DFT results

Compound & Space group & Case & Functional & Remark & Result \\
\hline
Ru(0001)-supported Pt5 cluster & - & lowest form found, unreacted with the surface & r2SCAN+rVV10 & this method missed its lab check; a larger cell may hold a lower, longer shape & energy gain per atom on clustering of isolated adatoms (positive if clustering is favorable) 0.35 eV; E_(N−1) + E$_1$ − E$_N$ (adsorbed clusters and isolated adatom) 0.62 eV; formation energy per atom relative to the bulk metal 0.18 eV; cluster binding energy per atom with respect to atoms in vacuum (> 0 if bound) 5.93 eV; ΔE of fission into supported clusters of size 3 and 2 0.64 eV \\
clean Cu(111) & - & reaction C5H4N* + H2 → pyridine + H* at a full inhibitor layer of pyridine (bound by pyridine → C5H4N* + ½ H2; 4.7 per nm²), 1.48 nm² cell & RPBE//r2SCAN+rVV10 & r2SCAN+rVV10 missed its lab check on layers' densities and losses & energy of the transition state with respect to the separated reactants 1.18 eV; highest barrier measured from an on-path minimum 0.66 eV; reaction energy to the adsorbed products, relative to the separated reactants -0.68 eV; energy of the separated products relative to the separated reactants -1.89 eV; energy required to desorb the gaseous product -1.21 eV \\
non-crystalline HfO$_2$ with 6.7 surface OH groups per square nanometer & - & tetrakis(dimethylamido)hafnium adsorbed on a full inhibitor layer of methanethiol (bound by MeSH + OH* → CH3S* + H2O; 3.3 per nm²), less one molecule per cell,, 1.19 nm² cell & transition-state theory on r2SCAN+rVV10 & not checked against measurements; one patch of a glass that a learned potential made; with estimated vibrations & Arrhenius parameter E$_a$ of molecular desorption at 250 °C 1.13 eV; log10 of the desorption prefactor of the molecularly adsorbed species in s⁻¹ at 250 °C 19.1; log10(k$_{des}$/s⁻¹) for molecular desorption at 150 °C 5.6; log10(k$_{des}$/s⁻¹) for molecular desorption at 250 °C 8.2; log10(k$_{des}$/s⁻¹) for molecular desorption at 350 °C 9.9 \\
non-crystalline SiO$_2$ with 4.1 surface OH groups per square nanometer & - & reaction O-H* + Ru(cymene)(chd) → O-Ru(cymene)(chd·H)* (Ru(cymene)(chd) = (1,3-cyclohexadiene)(p-cymene)ruthenium) at a full inhibitor layer of acetic acid (bound by AcOH + OH* → C2H3O2* + H2O; 3.4 per nm²), less one molecule per cell,, 1.45 nm² cell & r2SCAN+rVV10 & not checked against measurements; an unconfirmed saddle; one patch of a glass that a learned potential made; the slab has a lower form & energy of the transition state with respect to the separated reactants -0.15 eV; activation barrier relative to the adsorbed state 0.78 eV; change in transition-state energy on inhibition, inhibited minus uninhibited, most favourable site on each surface 0.48 eV \\
deposition of solid Mo from gaseous Mo(PF3)6 and (CH3)2NNH2 by Mo(PF3)6 + 6 (CH3)2NNH2 → Mo + 12 HCN + 6 PH3 + 18 HF, with all other species gaseous & - & - & r2SCAN+rVV10//rev-vdW-DF2 & this method missed its lab check, putting depositions too far uphill & ΔE$_{el}$ for the reaction 33.26 eV; free energy change of the reaction at 200 °C, 1 bar of each gas 8.51 eV; free energy change of the reaction at 300 °C, 1 bar of each gas 4.07 eV; free energy change of the reaction at 400 °C, 1 bar of each gas -0.38 eV \\
ZnGaInO$_4$ & P2/m & P at the O position, with its cations ordered, on the O site with 3 In + 1 Zn neighbours at a mean 2.12 Å, net spin 0 μB at charge +7 and 1 μB at charge +6, in a metastable form at charge +7 & r2SCAN + one-dimensional multiphonon theory with HSE06 coupling & it has rearranged away from the named sites; one charge is never the lowest (negative U); an unsure charge correction; one vibration describes it poorly; one charge would lose its carrier to a band; from an extrapolated curve; near or past the s-wave limit, so it only shows fast capture; such values missed their lab check badly, and real capture can be far faster & direct multiphonon electron capture cross-section at 300 K, charge state +7 1.4e-13 cm² \\
substrate-free Hf$_{0.5}$Zr$_{0.5}$O$_2$ film 6 cation layers thick, cut parallel to the ($\bar{1}$11) plane of the monoclinic P21/c crystal & - & Hf and Zr in alternate planes, bare, doped with 1 Si for Hf per 44 Å² cell, dopants in the outermost cation layer & LDA on r2SCAN+rVV10 geometries & not checked against measurements & energy of solution of silicon from α-cristobalite, releasing monoclinic HfO$_2$ 0.843 eV per Si; change in vacuum-level discontinuity on dopant incorporation (surface near the dopants minus remote surface) 0.67 eV \\
aqueous conversion of [Sr(C2H4O7P2)(H2O)5]²⁻ (distorted square antiprismatic, singlet, ligand bound by 1 alcohol OH and 2 phosphoryl O, protonated at coordinated alcohol O) to [Sr(C2H5O7P2)(OH)(H2O)6]²⁻ (square antiprismatic, singlet, ligand bound by 1 phosphoryl O, protonated at alcohol O and phosphoryl O) & - & balanced by liquid water; ligand, in any protonation state: 1-hydroxyethane-1,1-diphosphonate & ωB97M-V/SMD//B3LYP-D4 with no outer waters & not checked against measurements & standard Gibbs free energy change at 25 °C 46.7 kJ/mol \\
gaseous NbO2⁻ & - & singlet, anion of: niobium dioxide & B2GP-PLYP-D3(BJ)//ωB97X-D3(BJ) & - & relative electronic energy of the triplet (singlet = 0) 0.25 eV \\
CH$_3$OH* → CH$_3$* + OH* on Ir(211) & - & - & RPBE//rev-vdW-DF2 & not checked against measurements & reaction energy relative to isolated adsorbed species, without coadsorbate interactions -1.12 eV \\
Pca2_1 ZrO$_2$ (001) slab in vacuum (2 cation layers) & - & polar axis c, with 2 H2O taken up on each face per 27 Å² cell, faces named by its polarization as cut & r2SCAN+rVV10 & not checked against measurements; the film left that phase as it relaxed, and what it became depends on the search & mean bond length in cation plane 1 from the P+ surface 2.142 Å; mean bond length in cation plane 2 from the P+ surface 2.142 Å \\
dimerized Si(100)-(2×1) surface saturated with one H atom per dimer atom & - & MoCl5 adsorbed on a full inhibitor layer of butylphosphonic acid (bound by BuPO3H2 + H* → PC4H10O3* + H2; 5.1 per nm²), less one molecule per cell,, 1.18 nm² cell & optB88-vdW//r2SCAN+rVV10 & not checked against measurements & energy of molecular adsorption, with negative values meaning bound -0.88 eV \\
germanium dangling bond with two Si back-bonds and one Ge back-bond near the SiO$_2$/Si$_{0.5}$Ge$_{0.5}$(001) interface, Si$_{0.5}$Ge$_{0.5}$ relaxed & - & 0.5 Å into the Si0.5Ge0.5 from interface 2, total charge 0, reaction: Ge• + H2 → Ge-H + H & RPBE & one path at one site in one model; the released atom ends up bonded, not free; more than one step, with one saddle converged; the same calculation in HSE06 missed its lab check & apparent activation energy relative to the separated neutral dangling bond and gas-phase H$_2$ 1.85 eV \\